Calculated properties

1. single germanium atom on the TiN(111) surface capped by a full NH monolayer at the lattice sites of the next nitrogen layer: RPBE (remark: not checked against measurements; an idealized termination) adatom binding energy relative to the free atom (negative = bound) -2.499 eV
2. wurtzite gallium nitride (space group #186), complex of F on the N site and Sn on the Ga site, in its lowest form at each charge: DFT-HSE06 (remark: the pair may not be bound; its two charges lie on unlike sites or axes; not checked against measurements) CTL (+3/+1) referenced to the valence band edge, cell volume changed hydrostatically by -1.5% 1.233 eV, CTL (+3/+1) referenced to the valence band edge, cell volume changed hydrostatically by +1.5% 1.300 eV, defect level E(+3/+1) − E_v, (001) biaxial strain of -2% 1.062 eV, defect level E(+3/+1) − E_v, (001) biaxial strain of +2% 1.290 eV, Fermi level above E_V at which the stable charge state changes between +3 and +1, for the lowest-energy defect orientation at -1% strain under uniaxial stress along [100] 1.189 eV, Fermi level above E_V at which the stable charge state changes between +3 and +1, for the lowest-energy defect orientation at +1% strain under uniaxial stress along [100] 1.254 eV